Simulation summary

[GGA-PBEsol] perovskite CaTiO3 with 1 Ca replaced by Na and 1 Ti by Ta in a supercell of 8 formula units, one quasi-random atomic arrangement, lattice vectors frozen at their stress-free values, symmetry P1, pseudo-cubic axes a, b, c from shortest to longest, one domain at 0 K (remark: the same calculation in r2SCAN+rVV10 missed its lab check; the perovskite cell's tilts and polarity may come from its cation order; a very soft mode makes the permittivity uncertain along one axis; the cell is polar, so this may be a frozen ferroelectric's response; r2SCAN+rVV10 overestimates undoped CaTiO3's permittivity): mean static dielectric constant ε_0 = 239, ε_a(0) = 180, static κ along the b axis = 458, total (ionic + electronic) dielectric constant in the c direction = 78.0
[r2SCAN meta-GGA] Ga at the [1-10] Σ11 (332) symmetric tilt grain boundary in bcc Mo, substituted for the most compressed Mo atom, one solute atom per 0.93 nm² of grain boundary (remark: this method missed its lab check): solute binding energy relative to a substitutional site in bulk Mo, negative if bound = 0.25 eV
[r2SCAN on HSE06 geometries] monoclinic zirconium(IV) oxide, Nb–F complex (Nb_Zr–F_i), charge -2, spin 1, about C1 symmetry, nucleus: Nb with 7 O at 2.07 to 2.35 Å, part of the defect and with the most spin: site spin magnetisation (Voronoi-cell integration) = 1.385 electrons
[DD-RSH-CAM] zinc-blende CdS [F-43m], Rh on Cd's site (remark: a charge may not be stable): max. stable charge state q = 2 e
[DD-PBE0 on HSE06 geometries] beta-Ga2O3 [C2/m], Rh on Ga's site, charge +1, spin 1/2, on the Ga site with 6 O at a mean 2.00 Å, about Cs symmetry, nucleus: Ga with 6 O at 1.92 to 2.13 Å, 3.12 Å from the atom with the most spin, mean of 2 alike: ⁶⁹Ga quadrupole coupling constant = 10.9 MHz, site spin magnetisation (Voronoi-cell integration) = 0.001 electrons
[r2SCAN+rVV10] substrate-free HfO2 film with a thickness of 7 cation layers, cut parallel to the (001) plane of the polar Pca21 crystal, polar axis: c, adsorbates: none, face labels: as-cut polarization (remark: not checked against measurements; the film left that phase as it relaxed, and what it became depends on the search): excess normal force per unit width per face along the 5.01 Å cell edge (positive in tension) = 0.44 N/m, absolute in-plane excess shear stress per surface parallel to the 5.01 Å cell edge = 0.04 N/m
[rev-vdW-DF2 on r2SCAN+rVV10 geometries] amorphous SiO2 with one OH group to six Si (modelled as Si36O75H6), reaction Si-O + H2S → Si-SH + H-O of one molecule with one Si-O bond, at one 1.61 Å bond picked for a low transition state, with the attacked Si bonded to 4 O, and the leaving O to 2 Si at an angle of 140° to the bond (remark: not checked against measurements; the glass is a bond-switching model): relative energy ΔE of the reactant complex (free gas + empty glass = 0) = -0.52 eV
[r2SCAN with HSE06 band edges] 4H-carborundum, As interstitial (As_i) (remark: a lower state may be missing; the guest may have taken a host atom's site; such peaks were too low in GaN): luminescence peak if a centre of charge +2 captures an electron radiatively = 1.59 eV